First-principles data

1. amorphous SiO2 with 4.1 OH per 100 Å² of surface, reaction O-H* + HfCl4 → O-HfCl3* + HCl at a full inhibitor layer of 2,2,6,6-tetramethyl-3,5-heptanedione (enol) (bound by Hthd + OH* → C11H19O2* + H2O; 1.4 per nm²), 1.45 nm² supercell, gas pressure 10 Pa: transition-state theory on r2SCAN+rVV10 (remark: not checked against measurements; a higher saddle may lie on the way; an unconfirmed saddle; one patch of a glass that a learned potential made; the reference layer relaxed to a lower form; the slab has a lower form; with estimated vibrations) Arrhenius E_a of the reaction from the adsorbed state at 250 °C 0.66 eV, log10 of the prefactor of the reaction from the adsorbed state in s⁻¹ at 250 °C 13.1, common logarithm of the forward reaction rate coefficient (per second, from the adsorbed state) at 250 °C 6.7, log10 k_r (reverse reaction, k_r in s⁻¹) at 250 °C 10.6, log10 of the reactive sticking probability at 250 °C -1.7